Computed values

| Formula | Space group | Functional | Result |
|---|---|---|---|
| orthorhombic Rb8Na4Bi3As | No. 44 | MACE-MPA-0 (machine-learned potential) | ΔEf -0.36 eV/atom |
| cubic CaYAuSn | No. 216 | HISS+SOC | theoretical bandgap energy 0.00 eV |